Calculated properties

We ran optB88-vdW on La2FeAlO6 in C2/m (+2% biaxial strain in the (001) plane) and found that its theoretical band gap is 0.51 eV.

We ran r2SCAN+SOC on Au4HfScSi2 in Amm2 (-0.8% (001) biaxial strain) and found that its theoretical band gap is 0.00 eV.

When HfPt2S2Se4 in P-3m1 is calculated with HSE06+D3(BJ), the theoretical band gap is 0.49 eV.

We ran DFT-HSE06 on Cu2PbSb2Sr in P-3m1 and found that its theoretical band gap is 0.00 eV.